First-principles data

Crystal; Space group; Method; Remark; Heat of formation [eV per atom]; expt.
ordered Al₀.₆Ga₀.₄P; R3m; PET-OMat-S (machine-learned potential); -; -0.55; -
TiO2-II; Pbcn; LAK; doubtful: it includes the strain energy of another functional's geometry; -3.37; TiO2 (phase not stated): formation enthalpy = -939.7 kJ/mol (298.15 K)
Ag₃Ga₅; Amm2; PBEsol; -; -0.03; -
GdLaN₆W₂; Amm2; PBE+U; -; -1.20; -
RbCo9Au5; P63/mmc; PBE; -; 0.38; -
AuBrClNa; R3m; r2SCAN; -; -0.95; -
BiSbSTe2; R3m; PBE+D3; doubtful: it includes the strain energy of another functional's geometry; -0.22; -
PtAgCuAl; Pmmm; optB88-vdW; -; -0.36; -
AgBrHgI; P3m1; PBE+D3(BJ); -; -0.24; -
CsSnBrCl2; P4/mmm; PBEsol; doubtful: it includes the strain energy of another functional's geometry; -1.43; -
α-quartz SiO2; P3221; LDA; -; -3.04; formation enthalpy = -910.9 kJ/mol (low quartz (α-quartz), 298 K)
ordered InP₀.₅As₀.₅; I4̄2d; PBE; -; -0.24; -